Compound & Space group & System & Method & Remark & Result & experiment \\
\hline
free pair of neutral sulfur and vanadium atoms & - & lowest-lying state found, unrestricted orbitals & scalar-relativistic r2SCAN & - & total spin squared ⟨S²⟩ at an interatomic distance of 0.5 Å 1.13; total spin squared ⟨S²⟩ at an interatomic distance of 0.6 Å 3.76; total spin squared ⟨S²⟩ at an interatomic distance of 0.7 Å 1.41; total spin squared ⟨S²⟩ at an interatomic distance of 0.8 Å 3.76; total spin squared ⟨S²⟩ at an interatomic distance of 0.9 Å 8.75; total spin squared ⟨S²⟩ at an interatomic distance of 1 Å 8.75 & - \\
single Pd atom on suspended monolayer h-BN with a six-atom nanopore (one ring missing), 6 rim atoms each saturated by one H & - & as adsorbed, periodic sheet model with 72 atoms & HSE06+rVV10 on r2SCAN+rVV10 geometries & - & highest occupied molecular orbital (HOMO) energy with respect to the vacuum on the atom's side of the sheet -5.50 eV; E_LUMO − E_vac (atom side) -1.65 eV & - \\
wurtzite-structure AlN with 6.25% of its cation sites occupied by B & - & zero stress, single Al45B3N48 SQS, homogeneous polarization switching via the nonpolar h-BN-like phase & r2SCAN+rVV10 & - & spontaneous polarisation along c, taken as half the switched charge 138.2 μC cm⁻²; mean anion displacement relative to the cations 1.169 Å; anion effective charge Z_eff averaged over its displacement -2.97 e & - \\
Si0.5Ge0.5(100)-(2×1), with one H on each dimer atom & - & etch step (*Ge)2(*SiH)Ge(OH) + H2O(g) + H2O(g) → (*Ge)2Ge(OH)2 + *SiH2 + H2O(g) (H2O breaking the Ge-Si dimer bond, with a second H2O as the proton's relay), 1.22 nm² surface cell & ωB97M-V//r2SCAN+rVV10 & not checked against measurements; one random arrangement of the alloy & ΔEco-ads of the two molecules prior to reaction (negative means binding) -0.86 eV; energy change of reaction, separated reactants to products after desorption -0.50 eV; energy of the adsorbed product state with respect to the separated reactants -0.73 eV; E_des of the gaseous product 0.23 eV & - \\
gaseous HfF4(OH2) & - & name: aquatetrafluorohafnium & ωB97M-V//ωB97X-D3(BJ) & not checked against measurements; DFT may falsely share the charge between the ion's pieces & adiabatic IE to a weakly bound cationic complex of fragments 11.95 eV & - \\
Si(100)-2×1:H, with a single H on every dimer atom & - & reaction hexyne → C6H10* (in which the surface's Si-Si bond parts; hexyne = 3-hexyne), 1.18 nm² supercell, gas pressure 10 Pa & transition-state theory on ωB97M-V//r2SCAN+rVV10 & r2SCAN+rVV10 missed its lab check on sticking probabilities; with estimated vibrations & log10 of the net turnover frequency in s⁻¹ at 150 °C, neglecting competing reactions -21.6; log10 of the net turnover frequency in s⁻¹ at 250 °C, neglecting competing reactions -17.7; log10 of the net turnover frequency in s⁻¹ at 350 °C, neglecting competing reactions -14.9; log10 of the net turnover frequency in s⁻¹ at 450 °C, neglecting competing reactions -13.0 & - \\
interstitial B at the Σ5 (310)[001] symmetric tilt grain boundary in CsCl-type RhAl & - & one solute atom per 0.84 nm² & RPBE & not checked against measurements & Rice-Wang strengthening energy per solute atom (positive = strengthening, negative = embrittling), solute in its most stable site on either fracture surface -0.07 eV & - \\
Cu & Fm-3m & cleavage through a sheet of Y on Cu sites in the (111) plane, 4.52 Y per nm² or 1 per 4 primitive cells of the plane, neutral cell, cut between atomic planes 2.06 Å apart & r2SCAN & not checked against measurements & ideal work of separation to form two relaxed surfaces 1.641 J/m^2 & - \\
gas-phase addition of CH3OH to MoO2I2 to form Mo(OHCH2O)(OH)I2 & - & - & PBE0-D3(BJ)//ωB97X-D3(BJ) & not checked against measurements & ΔHr(T = 298 K) 7.8 kJ/mol & - \\
monoclinic HfO2 & P21/c & Ti on Hf's site, charge +1, spin 1/2, about C1 symmetry, nucleus: O with 3 Hf at 2.05 to 2.12 Å, 2.73 Å from the atom with the most spin & r2SCAN on HSE06 geometries & in a test radical the isotropic part was over 25% off the all-electron value & isotropic part of the ¹⁷O hyperfine tensor -4.62 MHz; ¹⁷O dipolar hyperfine coupling T (A∥ = a_iso + 2T) -6.24 MHz & - \\
*Ta(NH2)Br2 → *Ta(HBr)(NH)Br on ε-TaN(10-11) (N-terminated) & - & - & rev-vdW-DF2 & this method missed its lab check; only an estimate, as no saddle converged; the top lies below the separated reactants or products & activation barrier relative to the adsorbed reactant 1.47 eV & - \\
product complex of the gas-phase reaction WF6 + Si(OH)2(OSiH3)2 → W(OSi(OH)(OSiH3)2)F5 + HF & - & singlet; second reactant: a molecular model of a geminal silanol; surface modeled: silica & ωB97X-D3(BJ) & - & tungsten–fluorine distance for the bond that the reaction cleaves 4.09 Å; tungsten-fluorine bond order from Mayer analysis for the bond that the reaction breaks 0.00; hydrogen–oxygen distance for the bond that the reaction cleaves 3.16 Å; hydrogen-oxygen bond order from Mayer analysis for the bond that the reaction breaks 0.00; distance between the W and O atoms that become bonded in the reaction 1.81 Å; tungsten-oxygen bond order from Mayer analysis for the bond that the reaction forms 1.34 & - \\
gas-phase ion-pair formation e⁻ + GeMe2(NH2) → GeMe(NH2)⁺ + CH3⁻ + e⁻ & - & - & PBE0-D3(BJ)//ωB97X-D3(BJ) & not checked against measurements & thermodynamic threshold (T = 0 K) 9.68 eV & - \\
ZrCp(NMe2)3 adsorbed on α-quartz SiO2(0001) with 9.7 geminal silanols per nm² & - & molecular adsorbate, areal density 0.70 nm⁻² & r2SCAN+rVV10 & - & net Bader charge of the adsorbate 0.10 e; vacuum energy level shift on adsorption -0.59 eV & - \\
barium-doped HfO2 in the polar Pca2_1 phase, Ba on 3.12% of cation sites with compensating V_O on 1.56% of O sites & - & (001) film, biaxial strain ε = +1%, one quasi-random cation arrangement in a Hf31BaO63 cell & r2SCAN+rVV10 & not checked against measurements & ⟨ε^S⟩, static relative permittivity 22.4; εzz^S (static, z along the film normal) 23.1; mean electronic dielectric constant 4.70; static dielectric constant along the long a axis at fixed strain 20.0; static dielectric constant along b at fixed strain 23.9; static k value along the polar c axis at fixed strain 23.1 & - \\
RhSi & Pnma & - & PBEsol on rescaled r2SCAN geometries & - & ΔHf -0.89 eV atom⁻¹ & RhSi (P213): formation enthalpy -122.17 kJ/mol, or -0.63312 eV/atom \\
free pair of neutral zirconium and lutetium atoms & - & lowest-lying state found, central collision (b = 0), energy in the centre-of-mass frame & scalar-relativistic ωB97M-V & not checked against measurements & r_min(E = 1000 eV) 0.693 Å; r_min(E = 3000 eV) 0.513 Å & - \\
bilayer of GaSe-type Ga2SSe (Se-Ga-Ga-S from the bottom) on H-MoTe2 in AbA BccB stacking & - & registry given bottom first, anions in caps, strained to a shared lattice constant a & optB86b-vdW & not checked against measurements; sensitive to the choice of valence shells & distance from the top atomic plane of the lower layer to the bottom atomic plane of the upper layer 3.329 Å & - \\
In-Ga-O in the amorphous phase, cation composition In:Ga = 1:2 & - & - & G₀W₀@r2SCAN & a learned potential made the glass; larger cells give narrower gaps & calculated band gap with tail states 3.40 eV & - \\
bare W(110) slab & - & tetrakis(dimethylamido)molybdenum adsorbed on a full inhibitor layer of aniline (bound by aniline → C6H6N* + ½ H2; 2.0 per nm²), less one molecule per cell,, 1.48 nm² supercell & r2SCAN+rVV10 & - & shortest nitrogen–tungsten distance, from the molecule to the surface 2.23 Å; shortest molybdenum–tungsten distance, from the molecule to the surface 2.55 Å; z(Mo, precursor) − z(top heavy atom, undisturbed layer) -0.1 Å; net charge of the adsorbed molecule by Bader charge analysis -1.04 e & - \\
stack of α-In2Se3 (fourfold side up), α-In2Se3 (fourfold side down) and α-In2Se3 (fourfold side down) (bottom to top) in AcBbA BaAcB AbBcA stacking & - & anion positions in capital letters, lowest atomic plane first & rev-vdW-DF2 with spin-orbit coupling & not checked against measurements; rough, as the gap is nearly or fully closed & E_VBM − E_vac(top) at 0.30 of the way from Γ to M -6.458 eV; layer-projected weight of the valence band maximum (VBM) on layer 1 from the bottom 0.00 %; layer-projected weight of the valence band maximum (VBM) on layer 2 from the bottom 0.00 %; layer-projected weight of the valence band maximum (VBM) on layer 3 from the bottom 100 %; conduction band minimum at 0.08 of the way along Γ–K relative to the top vacuum level -6.470 eV; wavefunction weight on layer 1 from the bottom at the conduction band edge Ec 3 % & - \\
wurtzite ZnO & - & substitutional P impurity at the O site, charge 0, spin 1/2, about C1 symmetry, nucleus: O with 4 Zn at 1.97 to 1.98 Å, 3.22 Å from the atom with the most spin & HSE06 & - & isotropic part of the ¹⁷O hyperfine tensor -25.0 MHz; ¹⁷O dipolar hyperfine coupling T (A∥ = a_iso + 2T) -9.79 MHz; ¹⁷O quadrupole coupling constant -0.75 MHz; nuclear quadrupole coupling asymmetry η 0.31; Voronoi spin population of the atom 0.061 electrons; s-projected spin magnetization within the atom's PAW sphere 0.003 electrons & - \\
Hf-doped InGaZnO4 (R3m, 11.1% of Ga sites substituted, 1.4×10²¹ cm⁻³) & - & gallium and zinc occupying different crystal layers, neutral dopant superlattice, r2SCAN cell parameters of the undoped host, SOC excluded & HSE06 on r2SCAN geometries & this method missed its lab check & calculated ΔEg on doping (host-like band edges) -0.041 eV & - \\
a-InGaZnO (In:Ga:Zn = 1:4:1) & - & O atom (bonded to 2 In and 1 Zn; to 2 In, 1 Ga and 1 Zn without the defect; 3.93 Å from the defect) at an O vacancy holding one H (charge -1; as H on metal; the missing O was bonded to 3 Ga; nearest metals Ga at 1.8 Å, Ga at 2.0 Å, Ga at 2.3 Å, In at 2.8 Å and Ga at 2.9 Å) & HSE06 on r2SCAN geometries & such values missed their lab check; a learned potential made the glass; metals trap two of the electrons, and in HSE06 such forms are almost never as stable as charge +1; includes a lasting rearrangement of the glass & C_Q(¹⁷O) 5.23 MHz & - \\
surface reaction Ni(CH3N(CH3)CHCH(CH3)O)(ads) → Ni(ads) + CH3N(CH3)CHCH(CH3)O(ads) on NiSi2(111) (Si termination) & - & - & r2SCAN+rVV10//rev-vdW-DF2 & this method puts whole depositions too far uphill & reaction energy with each species adsorbed separately 0.34 eV & - \\
dissociative ionization of gaseous Co(OH) to Co + OH⁺ + 2 e⁻ by electron impact & - & - & ωB97M-V//ωB97X-D3(BJ) & not checked against measurements; spin-contaminated & thermodynamic threshold (T = 0 K) 16.73 eV & - \\
low-density amorphous structure of InGaZnO4 at 5.53 grams per cubic centimetre & - & O atom (bonded to 1 In and 2 Ga at 1.80 to 2.17 Å), pristine structure from quench run 5 & HSE06 on r2SCAN geometries & such values missed their lab check; a learned potential made the glass & C_Q(¹⁷O) 5.45 MHz & - \\
4-layer stack of GaSe in AbbA BccB AbbA BccB stacking & - & anion positions in capital letters, lowest atomic plane first & rev-vdW-DF2 with spin-orbit coupling & not checked against measurements & site-averaged electrostatic potential difference φ_2 − φ_1 (layers indexed bottom to top) -13.3 mV; site-averaged electrostatic potential difference φ_3 − φ_2 (layers indexed bottom to top) 26.5 mV; site-averaged electrostatic potential difference φ_4 − φ_3 (layers indexed bottom to top) -37.9 mV & - \\
nitrogen incorporated in place of oxygen in an amorphous oxide of In, Ga and Zn in the atomic ratio 1:1:2 & - & at an O site with original bond lengths of 1.96, 1.97 and 2.12 Å (Zn–O) and 2.17 Å (In–O) & r2SCAN & a learned potential made the glass; not checked against measurements, and a related check on crystals missed; a single hole may be bound too weakly; one site in one model; the holes would rather be in the valence band & donor ionization energy (+/0) 1.43 eV; charge-state transition level (+/0) referenced to the VBM -0.15 eV & - \\
IrCl* → Ir* + Cl* on Si-precovered Ir(111) (16.5 Si/nm²) & - & surface cell area 1.03 nm² & rev-vdW-DF2 & this method puts whole depositions too far uphill; the surface itself rearranges; the layer rearranges into a lower form than its reference; an adsorbed state may be short-lived; the layer has a lower arrangement that the search missed; the layer is metastable & reaction energy with each species adsorbed separately -0.56 eV & - \\
bare TiN(100) slab & - & phenol adsorbed, 1.16 nm² supercell & transition-state theory on rev-vdW-DF2//r2SCAN+rVV10 & not checked against measurements & Arrhenius activation energy for molecular desorption (250 °C) 0.84 eV; log10 of the rate coefficient for molecular desorption in s⁻¹ at 150 °C 7.3; log10 of the rate coefficient for molecular desorption in s⁻¹ at 250 °C 9.2; log10 of the rate coefficient for molecular desorption in s⁻¹ at 350 °C 10.5; log10 of the rate coefficient for molecular desorption in s⁻¹ at 450 °C 11.4 & - \\
La_Hf point defect in a-HfO2 sandwiched by Ru(0001) contacts & - & in the a-HfO2 dielectric, 9.4 Å from the terminating plane of the electrode at interface 2, first shell of 7 O, density per area 10.5×10¹³ cm⁻² & LAK & one site in one model; includes a wider rearrangement of the stack; far spins add noise; not checked against measurements & ΔEf at the electrode Fermi energy (reference states: dhcp-La, hcp-Hf) -0.50 eV & - \\